First-principles data

According to r2SCAN+rVV10, W(CO)6 adsorbed on Ir(111)-(2×2)-O with 0.25 ML O in fcc hollows (coverage 0.98 per nm², reacted: split into WC4O4 (on Ir and O) and 2 × CO (on Ir), 2 W-C bonds opened) (remark: not checked against measurements; other products may be lower) has a reactive adsorption energy from the gas (negative if exothermic) of -4.51 eV.

At the rev-vdW-DF2 level, CH2CCH adsorbed on Mo(321) shows a nearest-neighbour C_ads–Mo_surf distance of 2.23 Å, an internal C-H bond length of the adsorbate of 1.10 Å and a length of the longest C-C bond within the adsorbed species of 1.47 Å.

According to HISS, hydrogen interstitial (H_i) in a-In-Ga-Zn-O with In:Ga:Zn = 3:1:2 (remark: a learned potential made the glass; not checked against measurements; leaves out levels buried in the valence band; some of its traps are shallow in r2SCAN, and may ionise in a larger cell) has a standard deviation over sites of the filled Kohn-Sham defect level (charge -1, as a hydroxyl beside two trapped electrons) of 0.46 eV.

According to r2SCAN meta-GGA, a Zn atom (bonded to 4 O; 3.07 Å from the defect) at an O vacancy holding one H (charge -1; as H on metal; the missing O was bonded to 2 In, 1 Ga and 1 Zn; nearest metals Zn at 1.9 Å, In at 2.0 Å, In at 2.5 Å, Ga at 2.6 Å and Zn at 3.2 Å) in amorphous In-Ga-Zn oxide (In:Ga:Zn = 2:1:2) (remark: such values missed their lab check; a learned potential made the glass; metals trap two of the electrons, and in HSE06 such forms are almost never as stable as charge +1; the sign means little, as η is near 1) has a C_Q (e²qQ/h) of ⁶⁷Zn of 17.8 MHz and an electric field gradient asymmetry parameter of 0.95.

According to PBE0-D3(BJ), the gas-phase reaction InMe3(NMe3) → InMe3 + NMe3 (remark: this method missed its lab check) has a bond strength as the dissociation enthalpy at T = 298 K of 75.2 kJ mol⁻¹ and an entropy of reaction, ΔS_rxn (T = 298 K, P = 1 bar) of 166 J/(mol K).

According to ωB97M-V/SMD//B3LYP-D4 with 12 explicit outer waters, aqueous-phase [Ni(C7H5N2)(H2O)5]+ (octahedral, triplet, ligand bound by 1 ring N; ligand, in any protonation state: benzimidazole) has a net intrinsic atomic orbital charge of the outer-sphere water molecules of 0.27 e.

At the RPBE level, the Σ43 (761)[-111] symmetric tilt grain boundary in bcc W (remark: not checked against measurements) shows an interfacial work of separation of 4.51 J/m².

According to LC-ωPBE-D3(BJ)/SMD//B3LYP-D4, the aqueous cleavage of the Si-H bond of Si(GeH3)(SiH3)(OH)-H (a cluster model of SiGe) by water (3 further explicit waters, in pure water, direct path with no adduct) (remark: this method missed its lab check; the change with temperature is unreliable) has a common logarithm of the transition-state theory (TST) rate per bond per second in pure water at 80 °C of -4.3 and a common logarithm of the transition-state theory (TST) rate per bond per second in pure water at 160 °C of -2.7.

At the rev-vdW-DF2//r2SCAN+rVV10 level, the reaction RuO4 → RuO3* + O* at a full inhibitor layer of acetic acid (bound by AcOH → C2H3O2* + ½ H2; 7.6 per nm²), less one molecule per cell, on bare Ru(0001) slab (cell footprint 1.57 nm²) (remark: not checked against measurements) shows a TS energy relative to separated reactants of -2.83 eV, a transition-state destabilization by the inhibitor (positive if raised), inhibited minus uninhibited surface at their respective best sites of 1.71 eV and a final-state energy with products adsorbed, relative to reactants at infinite separation of -3.19 eV.

At the ωB97X-D3(BJ) level, gaseous Mo(cod)(CO)4⁺ (doublet, cation of: tetracarbonyl(1,5-cyclooctadiene)molybdenum) shows a lowest Hirshfeld ligand spin population ρs(CO) of 0.00 and a highest Hirshfeld spin population among the CO ligands of 0.12.

At the r2SCAN+rVV10 level, a single Al adatom on bare NiSi(010), in the setting Pnma, whose b is the shortest axis (remark: this method missed its lab check on metal adatoms; the thin slab distorts; the surface is metastable, as it has a lower form) shows an adsorption energy relative to the free atom (negative = bound) of -4.513 eV.

At the rev-vdW-DF2//r2SCAN+rVV10 level, the etch step CCl4(g) → CCl3 (on 2 Pd) + Cl (on 3 Pd), where the CCl3 is held only through its Cl, with no bond from its C to the surface (CCl4 breaking its C-Cl bond) on Pd (111) surface, no adsorbates (simulation cell with a 1.05 nm² cross-section parallel to the surface) (remark: not checked against measurements; its electronic state is in doubt) shows an adsorption energy before reaction (negative if bound) of -0.73 eV.

At the DFT-LDA level, polar orthorhombic (Pca21) Hf0.5Zr0.5O2 with Mg on 3.12% of the cation sites and compensating vacancies on 1.56% of the O sites (stress-free, one quasi-random Zr16Hf15MgO63 cell, uniform polarization reversal through the tetragonal structure) (remark: not checked against measurements) shows an activation barrier for ferroelectric switching of 42.2 meV per formula unit, an end-point energy difference of the switching path (final minus initial) at fixed dopant arrangement of 9.6 meV per formula unit and a half the switched polarization along c of 52.1 μC cm⁻².

According to TASK on r2SCAN geometries, GaN in the P63mc structure containing 9.2×10²⁰ tin impurities per cubic centimeter on 2.08% of the gallium lattice positions (periodically repeated neutral dopants, lattice constants fixed at the undoped r2SCAN values, no SOC) (remark: not checked against measurements) has an EV(doped) − EV(undoped) with the host cores aligned of -0.036 eV, a spectral weight PKm(k) of the valence band edge state of 99 %, a Sn share of the VB edge of 0.2 %, a CBM energy of the doped crystal relative to the pristine CBM, after alignment at the host cores of -0.166 eV, a Bloch spectral weight of the CB edge of 97 % and a Sn-projected weight of the conduction-band edge of 3.3 %.

At the ωB97M-V//ωB97X-D3(BJ) level, the gas-phase dissociative electron attachment e⁻ + c-C6H12 → C6H11 (SMILES [CH]1CCCCC1) + H⁻ (parent molecule: cyclohexane) (remark: not checked against measurements) shows a 0 K thermochemical threshold energy of 3.41 eV.

According to DFT (PBEsol), the asymmetric 48.9° grain boundary (1 -4 0)/(-10 -2 7) (Σ51) in L12 Al3Sc (remark: not checked against measurements) has a grain boundary energy per unit area of 1.12 J/m².

At the r2SCAN meta-GGA level, m-Hf0.25Zr0.75O2 (space group P21/c) with uncompensated oxygen vacancies at 4.69% of oxygen sites (stress-free, Zr24Hf8O61 SQS supercell, one configuration) (remark: not checked against measurements) shows a shortest lattice parameter of the pseudocubic cell of 5.138 Å, an intermediate pseudocubic lattice constant of 5.216 Å and a pseudocubic long-axis length of 5.300 Å.

According to ωB97M-V//ωB97X-D3(BJ), the Rh(O2CH)2⁻ + O2CH channel of dissociative attachment to Rh(O2CH)3 in the gas phase (remark: not checked against measurements) has a 0 K thermochemical threshold energy of 0.94 eV.

According to B2GP-PLYP-D3(BJ)//ωB97X-D3(BJ), the gas-phase dissociative ionization e⁻ + IrHF3 → IrF3 + H⁺ + 2 e⁻ (remark: not checked against measurements) has a 0 K thermochemical threshold energy of 16.03 eV.

According to DD-RSH-CAM, Cl on C's site in C (space group Fd-3m) has a ZPL energy for electron capture by the +1 charge state of 2.82 eV, a Franck-Condon shift dFC for capture of an electron by a center of charge +1 of 0.69 eV, a mean phonon energy ħω for electron capture at q = +1 of 74 meV, a lower bound on the Huang–Rhys factor S for electron capture in charge state +1 of 9.4, a classical barrier for nonradiative electron capture in the +1 charge state of 1.63 eV and a luminescence band maximum for radiative capture of an electron by the defect with charge +1 of 2.12 eV.

At the ωB97X-D3(BJ) level, the gas-phase reaction Mo(CO)5 + Si(OH)(OSiH3)3 → MoH(OSi(OSiH3)3)(CO)5 (second reactant: a molecular model of a lone silanol; surface modeled: silica) (remark: the product's new H bridges the metal and a ligand's carbon) shows an interatomic distance of the former H–O bond in the product of 2.59 Å, a BO_Mayer(H–O) of the broken bond in the product of 0.02, a length of the new molybdenum–hydrogen bond in the reaction product of 1.79 Å, a Mayer bond order (MBO) of the newly formed Mo–H bond in the product of 0.53, a length of the new molybdenum–oxygen bond in the reaction product of 2.08 Å and a Mayer bond order (MBO) of the newly formed Mo–O bond in the product of 0.58.

According to DFT (PBEsol), MAX-phase V2GaC (r2SCAN lattice parameters and atomic positions) has a ρ₀λ product along a (constant mean free path approximation) of 10.1 ×10⁻¹⁶ Ω m², a c-axis ρ₀λ figure of merit in the constant-mean-free-path approximation of 18.0 ×10⁻¹⁶ Ω m² and a ρλ (constant λ, from direction-averaged σ) of 11.8 ×10⁻¹⁶ Ω m².

According to ωB97M-V/SMD//B3LYP-D4 with no outer waters, aqueous-phase [Pd(C2H3O2)(H2O)3]+ (square planar, singlet, ligand bound by 1 carboxyl O; ligand, in any protonation state: acetate) has a HOMO eigenvalue of -10.527 eV, a lowest unoccupied MO energy (orbital may be spatially diffuse) of -0.649 eV, a gas-to-solution transfer energy (continuum solvent model) of -320.9 kJ mol⁻¹ and an electric dipole moment μ (centre-of-mass origin) of 10.54 D.

According to ωB97X-D3(BJ), gaseous WH4 (name: tungsten tetrahydride) has a Hirshfeld partial charge on tungsten of 0.45 e, a net charge on each H atom from Hirshfeld population analysis of -0.11 e, an integrated spin density on the W atom (Hirshfeld partitioning) of 1.90 and a Hirshfeld spin on each H of 0.02.

According to RPBE, Ga-doped Ag Σ5 (210)[001] symmetric tilt grain boundary (fcc) (area per solute atom of 0.75 nm²) (remark: only its sign in r2SCAN was checked against measurements) has a Rice-Wang ΔW_sep per solute, most favorable free-surface site on either side of the fracture (< 0 embrittling) of 0.11 eV.

At the transition-state theory on r2SCAN+rVV10 level, bis(ethylbenzene)molybdenum adsorbed on a full inhibitor layer of acetic acid (bound by AcOH + OH* → C2H3O2* + H2O; 5.4 per nm²) on amorphous Al2O3 with 7.2×10¹⁴ OH/cm² (cell footprint 1.11 nm²) (remark: not checked against measurements; one patch of a glass that a learned potential made; the reference layer relaxed to a lower form; the slab has a lower form; with estimated vibrations) shows an Arrhenius activation energy of molecular desorption at 250 °C of 0.68 eV, a log10 of the prefactor of molecular desorption in s⁻¹ at 250 °C of 18.4, a log10(k_des/s⁻¹) for molecular desorption at 150 °C of 10.3, a log10(k_des/s⁻¹) for molecular desorption at 250 °C of 11.8 and a log10(k_des/s⁻¹) for molecular desorption at 350 °C of 12.9.

According to B2GP-PLYP-D3(BJ)//ωB97X-D3(BJ), gaseous SiEt (name: ethylsilicon) (remark: not checked against measurements) has a first vertical ionization energy of 6.96 eV, an adiabatic IP of 6.77 eV, a vertical electron affinity (VEA) of 0.74 eV and a VDE (anion) of 0.87 eV.

According to scalar-relativistic CCSD(T), an isolated pair of neutral Li and N atoms (lowest electronic state found, classical scattering by the repulsive part of the potential, by centre-of-mass energy) (remark: not checked against measurements) has a momentum transfer cross-section σmt at a collision energy of 100 eV of 0.746 Å², a momentum transfer cross-section σmt at a collision energy of 300 eV of 0.333 Å², a momentum transfer cross-section σmt at a collision energy of 1000 eV of 0.112 Å² and a momentum transfer cross-section σmt at a collision energy of 3000 eV of 0.0307 Å².

At the r2SCAN+rVV10 level, Ru substitutional at the Mo site of freestanding single-layer 2H-MoS2 (remark: a lower bound, as the guest's own compounds aren't counted; not checked against measurements) shows a defect formation energy in the neutral charge state, Mo-rich limit, hcp Ru reference of 3.01 eV and a defect formation energy in the neutral charge state, S-rich limit, hcp Ru reference of 0.24 eV.

According to scalar-relativistic CCSD(T), a two-atom system of uncharged N and Zn in free space (energies in the center-of-mass system, classical scattering by the repulsive branch of the lowest state identified) (remark: not checked against measurements; less sure, as one determinant describes the pair poorly) has a momentum transfer cross-section σmt at a collision energy of 100 eV of 2.15 Å², a momentum transfer cross-section σmt at a collision energy of 300 eV of 1.19 Å², a momentum transfer cross-section σmt at a collision energy of 1000 eV of 0.579 Å² and a momentum transfer cross-section σmt at a collision energy of 3000 eV of 0.250 Å².

At the ωB97M-V/C-PCM//B3LYP-D4 level, splitting of Si(CH3)3–OSiH3 (a cluster mimicking low-k organosilica) at the Si–O bond by NH3 under aqueous conditions (3 additional explicit water molecules, 1 M etchant, associative mechanism) (remark: this method missed its lab check) shows a Gibbs free energy of the reactant complex relative to the separated reactants at 25 °C of 38.7 kJ mol⁻¹, a Gibbs free energy change for forming the intermediate adduct from the separated reactants at 25 °C of 79.7 kJ mol⁻¹, a relative free energy of TS2 at 25 °C (Si-O cleavage, separated reactants taken as zero) of 124.2 kJ mol⁻¹ and a ΔG(separated reactants → product complex) at 25 °C of 92.4 kJ mol⁻¹.

At the ωB97M(2)//PBE0-D3(BJ) level, the gas-phase reaction SbH2(NMe2) → SbH + HNMe2 (remark: not checked against measurements; the products need a change of spin) shows a single-step enthalpy barrier at 298 K of 165.4 kJ mol⁻¹.